DFT results

compound & method & remark & result \\
\hline
ZnO(11$\bar{2}$0)/Mg$_{3}$P$_{2}$O$_{8}$(011) stack & r²SCAN+rVV10 with HSE06 band edges & - & valence offset (film less substrate) 1.44 eV; conduction offset (film less substrate) -3.28 eV \\
Pd$_{5}$B$_{2}$(201)/Cu(111) junction & r²SCAN+rVV10 & - & work of separation 3.17 J/m²; shortest distance across 2.21 Å; contact potential -0.0425 eV \\
PrCd(110)/SrY$_{2}$O$_{4}$(101) junction & r²SCAN+rVV10 & this method failed a lab check: work of separation & work of separation 0.852 J/m² \\
CaSc$_{2}$O$_{4}$(001)/MgSe$_{2}$(110) stack, fit 2 & r²SCAN+rVV10 with HSE06 band edges & - & valence offset (film less substrate) -1.57 eV; conduction offset (film less substrate) 0.959 eV \\
In0.875Ga0.125As/In0.8125Al0.0625Ga0.125As on InP(001) & HSE06 + SOC & - & electron barrier from the first layer into the second 0.0962 eV; hole barrier from the first layer into the second 0.0562 eV; computed first layer's gap 0.369 eV; computed second layer's gap 0.522 eV \\
Fm-3m GeTe(110) on I-42d CuInSe2(110) & r²SCAN+rVV10 with HSE06 band edges & - & valence offset (film less substrate) 0.795 eV; conduction offset (film less substrate) 0.335 eV \\
SrTa$_{2}$O$_{6}$(100)/orthorhombic BaTiO$_{3}$(010) stack & r²SCAN+rVV10 with HSE06 band edges & - & valence offset (film less substrate) -0.505 eV; conduction offset (film less substrate) 0.782 eV \\
Au(111)/Sb$_{2}$Te$_{3}$(0001) junction & r²SCAN+rVV10 & - & shortest distance across 2.78 Å; interface dipole 0.833 eV \\
Hg$_{0.1875}$Cd$_{0.25}$Mg$_{0.5625}$Te/MgTe heterostructure grown on CdTe(001) & HSE06 + SOC & - & electron barrier from the first layer into the second 0.800 eV; hole barrier from the first layer into the second 0.407 eV; computed first layer's gap 1.73 eV; computed second layer's gap 2.93 eV \\
Ag(100) on top of Ba$_{3}$TiS$_{5}$(001), fit 2 & r²SCAN+rVV10 with HSE06 band edges & this method failed a lab check: a barrier's change between two metals on one substrate & electron barrier 0.322 eV; hole barrier 1.88 eV \\
WTe2 on GaGeTe & HSE06 with r²SCAN's spin-orbit shift & - & computed lower sheet's gap 1.58 eV; computed upper sheet's gap 1.14 eV \\
CaI$_{2}$(0001)/Li$_{2}$O(111) junction & r²SCAN+rVV10 & - & work of separation 0.211 J/m²; shortest distance across 2.99 Å; interface dipole 0.0185 eV \\